AgSnSeF in P4/nmm; r²SCAN (remark: has imaginary modes); electronic permittivity 10.4; refractive index 3.22; birefringence 0.696; reflectance below the gap 0.277; electronic polarisability 14.1 Å³ per formula unit; highest polar longitudinal frequency 339 cm-1
ZnNi2IrO6 in R3, no. 146; HSE; electronic permittivity 10.3; refractive index 3.21; birefringence 0.270; reflectance below the gap 0.275; electronic polarisability 18.4 Å³ per formula unit